First-principles data

As measured, KHS (rhombohedral, R-3m) has a density of 1.69 g/cm³ (directly measured, not from X-rays). Within HSE06, KHS [Cmcm] is found to have a lattice constant a of 4.740 Å, a lattice constant b of 7.036 Å, a lattice constant c of 8.381 Å, a density of 1.715 g/cm³, a mean distance to the nearest neighbour of 1.956 Å and a shortest distance between two atoms of 1.342 Å.
Gd substituting for La in LaYIrZn [F-43m] (1 in 8) was studied in PET-OMat-S (machine-learned potential), where its substitution energy equals -0.3 eV.
Within PBEsol, AsBi2La4N2 [C2/m, monoclinic] (remark: doubtful) is found to have a density of states within about 0.2 eV of the Fermi level of 0.272 states/eV per atom.
RhMn2NiSe8 [C2/m] was studied in HSE06 (remark: not the ground state), where its net magnetic moment equals 0.5 μB per atom.
In_Cd (next to 4 Te) in Cd2Mg2SeTe3 [R3m, rhombohedral] (1 in 8) was studied in HSE06, where its calculated gap between filled and empty levels equals 0.000 eV.
Al_Zn (site 5 of 5) in Mg3S7SeZn5 [P3m1, trigonal] (1 in 15) was studied in HSE06 (remark: doubtful: it includes the strain energy of another functional's geometry), where its substitution energy equals 1.4 eV.
Within HSE06, a (010) slab of CLiNS [Pnma, orthorhombic] (9.1 Å film) is found to have a calculated smallest direct gap of 5.137 eV.
O6SbSnY [P-31m, trigonal] was studied in HSE06, where its calculated band gap equals 3.6 eV.